Computed values

At the DFT (r2SCAN) level, monoclinic AuIn2Sr8 (C2/m, monoclinic) shows an average Sr Bader charge of 1.08 e, an average Au Bader charge of -2.96 e and an average In Bader charge of -2.85 e.
According to DFT (r2SCAN), Sc2AgGa9 (P4/mmm) has a L* of 90, a CIELAB a* of 0.00, a yellowness (b*) of 1 and a chroma in the CIE L*a*b* colour space of 1.
According to DFT (r2SCAN), KZr2F8 (C2/m) has a magnetic Curie temperature of 80 K, a T_MFA of 148 K, a paramagnetic Curie–Weiss temperature of 148 K and a bandwidth of spin-wave excitations of 346 meV.
At the r2SCAN+U level, tetragonal CrMg30NiO32 (P4/mmm, tetragonal) shows an effective density of states in the valence band at 300 K of 5.4e+20 cm^-3 and a valence-band separation Ev1 − Ev2 within the VBM spin channel of 1.75 eV.
According to DFT (r2SCAN), tetragonal GaScZr (I4mm, tetragonal) has a V/N of 20.5 Å3/atom.
According to r2SCAN+rVV10, tetragonal As5Ca8Se (I-4, tetragonal) has a modulus of rigidity (G) of 29.2 GPa, a Young modulus of 73.5 GPa, a ν of 0.26, a crystal density of 3.67 g/cc, a bulk modulus B of 50.3 GPa and a universal anisotropy index A^U of 0.33.
At the DFT (r2SCAN) level, tetragonal Au2MgZn2 (I4/mmm, tetragonal) shows a L* of 90, a CIELAB a* of 2, a yellowness (b*) of 5 and a chroma in the CIE L*a*b* colour space of 5.
At the DFT (r2SCAN) level, Ni2PtZn4 (I4/mmm) shows an unscreened intraband plasma energy of 4.69 eV, a lowest unscreened intraband plasma energy over electric-field directions of 3.90 eV, a lowest plasmon energy of 12.73 eV, a LSPR quality factor −ε′/ε″ (λ = 633 nm) of 0.89, a solar absorptance at zero transmittance of 35 % and a daylight transmission at 10 nm thickness of 35 %.
At the DFT (r2SCAN) level, tetragonal NPtVZr2 (P4/mmm, tetragonal) shows an ωp of 2.92 eV, an RMS Fermi velocity of 5.94 ×10⁵ m/s, an interconnect figure of merit ρλ of 37.2 ×10⁻¹⁶ Ω m², a minimum plasma frequency of 1.16 eV, an ωp,max of 3.48 eV and a ρ0λ along the best axis of 26.8 ×10⁻¹⁶ Ω m².
According to DFT (r2SCAN), orthorhombic GaInRhS4 (Imma, orthorhombic) has a λ_dip (reflectance) of 720 nm and a dip reflectance of 21 %.
At the r2SCAN+rVV10 level, tetragonal Br2ClCsSr (P4/mbm, tetragonal) shows an energy above the convex hull of 46 meV atom⁻¹, an E_coh per atom of 3.81 eV atom⁻¹ and a crystal density of 3.56 g/cc.
According to DFT (r2SCAN), hexagonal Ga5Lu3Ni (P-62m, hexagonal) has a L* of 79, a CIELAB a* of 3, a yellowness (b*) of 4 and a chroma in the CIE L*a*b* colour space of 5.
According to DFT (r2SCAN), trigonal TiNi (nickel titanium) (P31m, trigonal) has a modulus of rigidity (G) of 40.4 GPa, a Young modulus of 112 GPa, a ν of 0.39, a crystal density of 6.64 g/cc, a bulk modulus B of 162 GPa and a universal anisotropy index A^U of 0.38. In experiments on TiNi (austenite, Pm-3m), the Young's modulus is 83 GPa. In experiments on TiNi (phase not stated), the shear modulus is 27 GPa (parent (austenite) phase), the Poisson's ratio is 0.33 and the density is 6.45 g/cm³ (near-equiatomic alloy). In experiments on TiNi (B2, Pm-3m), the bulk modulus is 140 GPa.
According to DFT (r2SCAN), orthorhombic AlCu2Sr2Zn (Ibam, orthorhombic) has a Fermi-level density of states of 0.69 per eV per atom.
At the r2SCAN+rVV10 level, triclinic Bi9In6K11 (P-1, triclinic) shows an In–In nearest-neighbor distance of 2.88 Å, a shortest In–Bi distance of 2.91 Å, a shortest K–Bi distance of 3.46 Å, a shortest K–In distance of 3.55 Å and a K–K nearest-neighbor distance of 3.57 Å.
According to DFT (r2SCAN), orthorhombic CrKO4Tl (Cmcm, orthorhombic) has a hole effective mass along c of 1.2 mₑ, a mh* along a of 8.4 mₑ and a hole effective mass along the b axis of 8.6 mₑ.
At the DFT (r2SCAN) level, TbPdIn (P-62m) shows an average Tb Bader charge of 1.55 e, an average Pd Bader charge of -1.34 e and an average In Bader charge of -0.21 e.
According to DFT (r2SCAN), Pt2NbGa (P63/mmc) has a shortest Pt–Ga distance of 2.56 Å and a shortest Pt–Nb distance of 2.80 Å.
According to DFT (r2SCAN), orthorhombic In2LaS4 (Cmcm, orthorhombic) has an interband imaginary permittivity ε″ at 3 eV of 3.5 and an interband imaginary permittivity ε″ at 5 eV of 10.
According to DFT (r2SCAN), rhombohedral BLa2Pt6Rh (R-3m, rhombohedral) has a Fermi-level DOS projected onto La 5d orbitals (per eV per La atom) of 0.34, a Fermi-level DOS projected onto La 4f orbitals (per eV per La atom) of 0.047, a Fermi-level DOS projected onto Rh 4d orbitals (per eV per Rh atom) of 1.07, a Fermi-level DOS projected onto Pt 5d orbitals (per eV per Pt atom) of 0.47 and a Fermi-level DOS projected onto B 2p orbitals (per eV per B atom) of 0.40.
At the r2SCAN+rVV10 level, orthorhombic Cl (chlorine) (Cmce, orthorhombic) shows an effective electron mass in the c direction of 1.2 mₑ, a me*[010] of 3.7 mₑ and an electron effective mass along [100] of 11 mₑ.
According to r2SCAN+rVV10, triclinic C13H13NO3S (P-1, triclinic) has a computed smallest valence-to-conduction band separation at the same k-point of 3.99 eV.
At the DFT (r2SCAN) level, Hf2FeCu (Fm-3m) shows a formation energy per atom of -0.12 eV atom⁻¹.
At the r2SCAN+rVV10 level, triclinic C15H11Cl2NO4 (P-1, triclinic) shows an electron DOS mass mde of 11 mₑ, an effective DOS Nc (T = 300 K) of 8.9e+20 cm^-3, an energy distance from the lowest conduction band to the next of 0.08 eV, a hole eff. mass of 30 mₑ, a hole DOS effective mass of 13 mₑ and an effective density of states in the valence band at 300 K of 1.2e+21 cm^-3.